At the r2SCAN+rVV10 level, the reaction Te (adatom) + As (top layer) → Te (top layer) + As (adatom) (incorporation of an adatom) on clean AlAs(110) (1.36 nm² cell) (remark: charges from the smooth valence density) shows a Bader charge of the Te atom (as an adatom) of -0.51 e and a Bader charge of the Te atom (in the top layer) of -1.27 e.